| Crystal | System | Method | Remark | As 3d CLS vs. mean BE inside GaAs [eV] | As 3d BE shift due to initial-state effects, relative to the average BE inside the GaAs [eV] | As 3d binding-energy shift due to final-state effects (reference: average line inside the GaAs) [eV] |
|---|---|---|---|---|---|---|
| pseudomorphic Al0.25Ga0.75As layer on a GaAs(001) substrate | As atom (bonded to 1 Al at 2.45 Å and 3 Ga at 2.46 Å; 2.1 Å into the Al0.25Ga0.75As from the interface) in a stack | PBEsol ΔSCF on HSE06 geometries | atoms' shifts narrowly missed their lab check; one small model of the interface; the alloy is an ordered stand-in; includes this model's interface dipole | -0.04 | -0.09 | 0.05 |